DFT results

| Crystal | Space group | Method | Remark | Result |
|---|---|---|---|---|
| Tl3Sc3US8 | R-3m | DFT-HSE06 | - | calculated bandgap 1.58 eV |
| Ca2Ga5Al3 | P-4m2 | DFT-r2SCAN | - | cell volume per atom 20.3 Å³/atom |
| La2GeNbN5 | Cmc2_1 | DFT-r2SCAN | - | Bader partial charge averaged over La sites 1.94 e; Bader partial charge averaged over Ge sites 1.92 e; Bader partial charge averaged over Nb sites 2.34 e; Bader partial charge averaged over N sites -1.63 e |
| Zr5In3 | Cmmm | DFT-r2SCAN | - | average Bader volume of Zr 19.6 Å³; average Bader volume of In 26.8 Å³ |
| YAlTeO6 | P-31c | DFT-r2SCAN | - | conduction-band effective mass 0.62 mₑ |
| La2Pt8Si | Amm2 | DFT-r2SCAN | - | closest Pt–Si contact distance 2.27 Å; dNN(Pt–Pt) 2.67 Å; closest La–Pt contact distance 3.04 Å |
| GaSBr | Pmn2_1 | r²SCAN with spin–orbit coupling | - | valence-band spin splitting 0.00 meV; valence-band spin-splitting constant 0.09 eV Å; spin-orbit-induced spin splitting in the conduction band 0.00 meV; conduction-band spin-splitting constant α 0.09 eV Å |
| IrSe2 | P-1 | r²SCAN+rVV10 | - | DOS effective mass m*_DOS (holes) 2.0 mₑ; effective density of states in the valence band at 300 K 6.9e+19 per cm³; energy separation ΔE to the next valence band 0.69 eV |
| LiNdBe2H8 | P-3 | DFT-r2SCAN | 4f levels left out | calculated smallest direct gap 3.41 eV |
| Cd3ZnTe4 | I-42m | r²SCAN+rVV10 | - | conduction-band effective mass 0.10 mₑ |
| FrSc5S8 | C2/m | DFT-r2SCAN | - | Eg (r2SCAN, no SOC) 1.86 eV |
| TlSrSbI6 | P312 | r²SCAN+rVV10 | - | energy above the convex hull 47 meV/atom; cohesive energy 2.69 eV/atom; D_calc 4.78 g/cm^3; ΔHf (incl. SOC) -0.901 eV/atom |